Simulation summary

When NaLaOsO6 [P312] is calculated with DFT (r2SCAN), the computed band gap is 1.33 eV. When Zr2PtGe2 [C2/m] is calculated with hybrid DFT (HSE06), the computed band gap is 0.00 eV. We ran hybrid DFT (HSE06) on FeNbF6 [P-1] and found that its computed band gap is 2.16 eV. When CoTe2I [C2/m] is calculated with hybrid DFT (HSE06), the computed band gap is 0.00 eV.